{"compound": "LiLa3MnO7", "space_group": "P21/m", "method": "PBE+U", "E_f [eV per atom]": -3.22}
{"compound": "HfSiC2", "space_group": "P3m1, No. 156", "method": "PET-MAD-S 1.6 (machine-learned potential)", "E_f [eV per atom]": -0.22}